First-principles data

## In₀.₁₈₇₅Al₀.₅Ga₀.₃₁₂₅Sb/AlAs₁₋ₓSbₓ (x = 0.5) heterojunction on In₀.₉₃₇₅Al₀.₀₆₂₅As(001)
HSE06+SOC results
electron barrier from the first layer into the second: -0.266 eV
hole barrier from the first layer into the second: 0.561 eV
computed first layer's gap: 1.094 eV
computed second layer's gap: 1.389 eV